Computed values

Formula & Symmetry & Case & Functional & Remark & Specific surface energy [J m⁻²] & experiment \\
\hline
(10$\bar{1}$1) Mg$_2$Hf$_2$Pt$_3$ surface & R$\bar{3}$m, rhombohedral & 11.7-Å-thick slab & DFT (r2SCAN) & - & 1.82 & - \\
(11$\bar{2}$0) YScCu$_2$Ga$_2$ surface & P$\bar{3}$m1, trigonal & 6.4-Å-thick slab & PET-MAD-S 1.6 (machine-learned potential) & - & 1.67 & - \\
(010) HfTaNiSi$_2$ surface & C2/m, monoclinic & 7.6-Å-thick slab & DFT (r2SCAN) & - & 2.53 & - \\
(100) Fe$_4$CoPt$_3$ surface & I4/mmm, tetragonal & 3.8-Å-thick slab & PET-OMat-S (machine-learned potential) & - & 2.18 & - \\
(100) BaVNiAs$_2$ surface & I$\bar{4}$m2, tetragonal & 5.9-Å-thick slab & DFT (PBEsol) & - & 1.28 & - \\
Sr2CuOsO6 & I4/m & (100) surface, 8.0 Å film & DFT (PBEsol) & doubtful: the cell isn't fully relaxed & 0.86 & - \\
(110) KCuH$_2$ surface & C2/m, monoclinic & 12.5-Å-thick slab & DFT (LDA) & doubtful: it includes the strain energy of another functional's geometry & 0.69 & - \\
Ga (elemental gallium) & Cmcm, orthorhombic & (010) surface, 8.0-Å-thick slab & MACE-MPA-0 (machine-learned potential) & - & 0.49 & Ga (Cmce): mean surface energy = 0.77 J/m² (293 K) \\
(010) MgRhSi$_2$ surface & Cmcm, orthorhombic & 8.9-Å-thick slab & hybrid DFT (HSE06) & doubtful: it includes the strain energy of another functional's geometry & 1.26 & - \\
(001) Pt$_8$Sn surface & I4/mmm, tetragonal & 4.0-Å-thick slab & hybrid DFT (HSE06) & doubtful: it includes the strain energy of another functional's geometry & 1.86 & - \\
(11$\bar{2}$0) LaPdSi surface & P6$_3$/mmc, hexagonal & 4.2-Å-thick slab & PET-OMat-S (machine-learned potential) & - & 1.18 & - \\
(11$\bar{2}$0) ordered In$_{0.5}$Ga$_{0.5}$As surface & R$\bar{3}$m, rhombohedral & 7.7-Å-thick slab & DFT (r2SCAN) & - & 0.44 & - \\